Computed values

r2SCAN+rVV10 predicts that (001)-oriented polar orthorhombic Hf0.5Zr0.5O2 (space group Pca2_1) between short-circuited (110)-oriented molybdenum electrodes (8 cation planes thick, ordered alloy, bcc Mo strained to fit the film, abrupt single-domain model, polarization counted from cubic fluorite, with Zr in place of all the outermost cations at its top interface, polarized away from the top interface, at the interface that the polarization points away from) (remark: not checked against measurements) has a distance between the film's outermost cation plane and the first electrode plane of 2.77 Å, an electrode rumpling (first atomic layer) of 0.30 Å, a QTAIM charge per unit area on the closer half of the electrode of 2.83 e/nm², a Bader atomic charge averaged over the film's outermost O atoms of -1.25 e and a greatest out-of-plane protrusion of the film's O atoms past its interfacial cation layer of 1.37 Å.

PBEsol on r2SCAN geometries predicts that the recoil ejection of TiH from the surface of (100)-oriented TiN with 5.6 × 10¹⁴ hydrogen atoms/cm² added to its bare surface (TiH pushed outward along the surface normal as a whole, 4 Ti-N and 1 Ti-H bonds to the substrate, Ti 2.19 Å under the highest atom, 0.71 nm² surface cell, 0 K) (remark: not checked against measurements) has a rigid separation energy of neutral TiH from the surface (no atoms relaxed) of 9.05 eV.

DFT-r2SCAN predicts that an O atom (bonded to 1 Ga and 2 Zn; 3.50 Å from the defect) at an O vacancy (charge +2; the missing O was bonded to 1 Ga and 3 Zn; nearest metals Zn at 2.0 Å, Zn at 2.5 Å, Zn at 2.8 Å, Zn at 2.8 Å and Ga at 3.0 Å) in non-crystalline In–Ga–Zn oxide with [In]:[Ga]:[Zn] = 1:3:6 (remark: such values missed their lab check; a learned potential made the glass; includes a lasting rearrangement of the glass) has a C_Q(¹⁷O) of 5.83 MHz and an electric field gradient asymmetry parameter of 0.40.

ωB97X-D3(BJ) predicts that the gas-phase reaction MoCp2 + cyclo[NHSiH2NHSiH2] → MoH(cyclo[NSiH2NHSiH2])Cp2 (second reactant: a molecular model of a silazane ring of two Si; surface modeled: silicon nitride) has a r(H···N) in the product (cleaved bond) of 2.39 Å, a Mayer's bond order for the ruptured hydrogen-nitrogen bond in the reaction product of 0.00, a d(Mo–H) of the new bond in the product of 1.66 Å, a Mayer bond order of the new Mo-H bond in the product of 0.82, a d(Mo–N) of the new bond in the product of 2.08 Å and a Mayer bond order of the new Mo-N bond in the product of 0.72.

DFT-r2SCAN gives B on Si's site next to interstitial O in 4H-SiC (P63mc) (4H polytype, charge 0, C1 but nearly Cs symmetry, atom: the defect's O, with 1 B and 1 C as neighbours) an on-site IFC along the stiffest principal axis (rest of the lattice fixed) of 50.1 eV/Å², a second-largest eigenvalue of the single-atom Hessian (all other atoms frozen) of 15.5 eV/Å² and a smallest eigenvalue of the on-site force-constant matrix with all other atoms held fixed of 2.61 eV/Å².

PBE0-D3(BJ) on r2SCAN+rVV10 geometries predicts that the reaction Si-Si + HCl → Si-Cl + H-Si of one molecule with one Si-Si bond in amorphous hydrogenated silicon with 10 at.% hydrogen content (simulated as H12Si108) (averaged over 2 representative bonds) (remark: barely checked against measurements; a learned potential made the glass; some cells of the glass have a lower form; probably about 0.2 eV too low, to judge by coupled cluster on molecules; many such bonds gave no path; the molecule may have easier ways to react; at some sites the attacked bond doesn't fully break) has a transition-state energy relative to the gas-phase molecule and pristine glass of 0.70 eV.

DFT-HSE06 predicts that a palladium substitutional on aluminum in GaAl7N8 (No. 8) (ordered-alloy cell, site 2a, N coordination number 4, mean interatomic distance to these N atoms 1.90 Å) has a lowest stable charge state of -3 e.

DFT-PBEsol gives randomly placed Zn atoms on Ru sites in RuAl (Pm-3m) (6.1 per 100 lattice sites, or 12% of the Ru sites) a root mean square deviation (RMSD) of atomic positions from the lattice sites of 0.10 Å and a peak principal strain w.r.t. the perfect crystal of equal volume, any cell, error up to 2 percentage points of 0.7 %.